The Ca_Al–Vac_O center in sapphire (Al2O3) (charge 0, spin 1/2, about C1 symmetry, nucleus: O with 4 Al at 1.91 to 1.97 Å, 4.22 Å from the atom with the most spin) was studied in DD-PBE0 on HSE06 geometries, where its isotropic ¹⁷O hyperfine constant A_iso equals -27.2 MHz, its ¹⁷O anisotropic HFCC A_aniso (A∥ = A_iso + 2A_aniso) equals -4.29 MHz, its e²qQ/h for ¹⁷O equals 2.89 MHz and its net spin within the atom's Voronoi cell equals 0.033 electrons.